First-principles data

Compound	Space group	Theory	Largest magnetic moment from the spin density integrated over an atomic sphere [μB]
CaMg14NiO16	Pmmm	r2SCAN+U	1.66